RPA+ on HSE06's orbitals predicts that carbon hopping between interstitial positions in GaAs (zinc-blende, charge state 0, unpaired electrons: 2) (remark: The search reached its limit of time before it had tried every likely hop, so a lower path is likelier than usual; If the spin changes on the way, to 0 unpaired electrons, the barrier in r2SCAN could be as low as 0.86 eV; If the spin changes on the way, to 0 unpaired electrons, the barrier in HSE06 could be as low as 0.87 eV) has a 3D migration barrier of 1.12 eV.

RPA+ on HSE06's orbitals gives magnesium hopping between interstitial positions in ZnSe (zinc-blende, charge state +2) (remark: this method missed its lab check) a 3D migration barrier of 0.83 eV.

r2SCAN+rVV10 on a learned potential's paths gives S migration by the vacancy mechanism in Sb2Se2S (R-3m) (charge: -2, path: the easiest) an activation energy for migration of 0.98 eV.

RPA+ on HSE06's orbitals predicts that lanthanum hopping between interstitial positions in ZnS (zinc-blende, charge state +3) (remark: this method missed its lab check) has a 3D migration barrier of 0.96 eV.

hybrid DFT (HSE06) gives beryllium hopping between interstitial positions in HfO2 (monoclinic, charge state +2) (remark: this method missed its lab check) a diffusion barrier along [0 0 1] of 0.60 eV.

hybrid DFT (HSE06) gives nickel hopping between interstitial positions in trigonal La2O3 (P-3m1) (hexagonal, charge state +2, unpaired electrons: 2) (remark: The lowest form's or the saddle's largest moves, in the smaller cell and then in HSE06, add up to over 0.8 Å, so HSE06's value is less sure) a migration energy for two-dimensional diffusion in the (0 0 1) plane of 0.85 eV.

HSE06 on a learned potential's paths predicts that lithium hopping between interstitial positions in monoclinic LiTa3O8 (C2/c) (ion charge: 1, path: the easiest) has an activation energy for migration of 0.47 eV.

RPA+ on r2SCAN's orbitals predicts that copper hopping between interstitial positions in BN (hexagonal, charge state 0, unpaired electrons: 1) (remark: The program warned of lost_moment; this method missed its lab check) has a barrier height for (0 0 1) in-plane migration of 0.21 eV.

hybrid DFT (HSE06) gives sodium hopping between interstitial positions in WSe2 (bulk 2H, charge state +1) (remark: r2SCAN's barrier changed by -0.11 eV from the smaller supercell to the larger, so it may not be converged in the cell's size; this method missed its lab check) a barrier height for (0 0 1) in-plane migration of 1.10 eV.

hybrid DFT (HSE06) gives vacancy-mediated chlorine diffusion on the oxygen sublattice in rhombohedral LaAlO3 (R-3c) (rhombohedral, charge state +1) (remark: The final single points moved r2SCAN's barrier by +0.20 eV, so it depends on the k-points, or on which electronic state a run finds) a migration barrier at least along [1 1 0] of 3.58 eV and an energy of the highest saddle point for an impurity jump of 3.56 eV.

hybrid DFT (HSE06) gives vacancy-mediated phosphorus diffusion on the nitrogen sublattice in hexagonal AlN (P63mc) (wurtzite, charge state +1) a migration energy for two-dimensional diffusion in the (0 0 1) plane of 4.97 eV and an energy of the highest saddle point for an impurity jump of 3.62 eV.

DFT (r2SCAN) predicts that vacancy-mediated manganese diffusion on the aluminum sublattice in cubic Al (Fm-3m) (fcc) has a 3D migration barrier of 1.21 eV, an energy of the highest saddle point for an impurity jump of 1.21 eV, an Ea for diffusion of 1.96 eV, an energy of vacancy formation of 0.79 eV and an Eb(sol–vac) (attraction positive) of 0.04 eV. Experimentally, Al (Fm-3m) has an activation energy of diffusion of 2.2 eV (for Mn, lattice diffusion).